DFT results

Mg at the Σ3 (111) symmetric tilt boundary about [1-10] in bcc Mo (segregant areal density 1.45 nm^-2) was studied in PBEsol (remark: the same calculation in r2SCAN missed its lab check), where its solute segregation energy from its most stable site in bulk Mo to the most favourable segregation site (negative for exothermic segregation) equals -0.50 eV.